Computed values

1. interstitial Si near the interface of HfO2/SiO2 on Si(001), 2.2 Å into the amorphous SiO2 from interface 2, the first interface of SiO2 with HfO2, bonded to 4 O at charge +2, bonded to 2 O at charge 0, Fermi level at the VBM of Si, against Si: DFT (r2SCAN) (remark: one site in one model; its depth differs with its charge; not checked against measurements) formation energy of the defect with charge q = +1 2.13 eV
2. bixbyite In2O3 (Ia-3, cubic), Cd_In defect, on In bonded to 6 O at 2.19 Å on average, magnetization 1 μB per cell at charge 0 and 0 μB per cell at charge -1: DFT (r2SCAN) generalized coordinate change ΔQ, charge states 0/-1 1.32 amu^½ Å, largest atomic displacement between the 0 and -1 charge states 0.09 Å
3. N replacing O near the interface of an amorphous SiO2 layer on amorphous InGaZnO4, 0.8 Å deep in the a-InGaZnO4 layer measured from interface 1, bonded to 1 Ga, 1 In and 1 Si: TASK (remark: one site in one model; includes a wider rearrangement of the stack; not converged with the cell's size; an unsure charge correction; the same calculation in HSE06 missed its lab check) effective electron correlation energy, U_eff, of the defect in charge state +4 -1.61 eV, effective electron correlation energy, U_eff, of the defect in charge state +3 1.31 eV
4. α-cristobalite SiO2(101) slab with a surface F density of 4.9 atoms/nm², surface Si atom (bonded to F and 3 O, and to N of the adsorbate; 1.3 Å below the adsorbate-free surface's top heavy atom) beside intact adsorbed N2H4, surface concentration Γ = 0.61 nm⁻²: PBEsol ΔSCF on r2SCAN+rVV10 geometries (remark: its lab check passed, but had no case like this) Si 2p3/2 core ionization energy (relative to the vacuum level of the surface with no adsorbate, calibrated using one experimental peak) 109.60 eV, Si 2p3/2 chemical shift referenced to the substrate's own Si 2p3/2 line 0.09 eV
5. monoclinic HfO2, Al_Hf–Nb_Hf center, charge -1, spin 1/2, about C1 symmetry, nucleus: Al with 6 O at 1.85 to 2.11 Å, part of the defect, 3.77 Å from the atom with the most spin: hybrid DFT (HSE06) (remark: the isotropic part lacks core polarization) smallest-magnitude principal value of the ²⁷Al hyperfine tensor 2.40 MHz, intermediate-magnitude principal component of A(²⁷Al) 2.46 MHz, aluminum-27 A-tensor principal value with the largest magnitude 3.91 MHz
6. Si3Ge (P-4m2) with Cd on 2.08% of the Si sites (7.5×10²⁰ cm⁻³), ordered alloy, periodic array of neutral dopants, site beside 2 Si and 2 Ge, at the undoped r2SCAN lattice, site symmetry mm2, no spin-orbit coupling: HSE06 on r2SCAN geometries (remark: not checked against measurements) calculated EC − EV of the undoped host 0.908 eV
7. Zn2SnO4 (P4122) doped with 3.1×10^21 cm^-3 Ti on Zn sites (12.5% substitution), ordered neutral dopants, site CN = 6 (O neighbors), undoped-host lattice (r2SCAN), w/o SOC: HSE06 on r2SCAN geometries (remark: not checked against measurements) band velocity at EF normalised to the undoped value after correction for band folding by the dopant array 0.95, unfolded spectral weight at the Fermi level 94 %, titanium admixture in the band at the Fermi energy 2.2 %, projection of the pristine host band onto the atom the dopant replaces, at the Fermi surface 1.8 %
8. amorphous InGaZnO_x (In/Ga/Zn molar ratio 4/2/3), O atom (of those within 4 Å) whose 1s level changes most at interstitial H (charge -1): HSE06 ΔSCF on r2SCAN geometries (remark: not checked against measurements; a learned potential made the glass; without the cell's charged background, about 0.2 eV higher per unit of positive charge; some sites include a lasting rearrangement of the glass; most sites probably have a lower form) mean O 1s core-level binding-energy shift over 24 sites (relative to the O mean in the defect-free film) -0.35 eV, minimum ΔEB(O 1s) over 24 sites, referenced to the mean for O in the defect-free film -1.22 eV, highest of 24 site-resolved oxygen 1s binding-energy shifts, with the oxygen mean in the defect-free film taken as zero 0.60 eV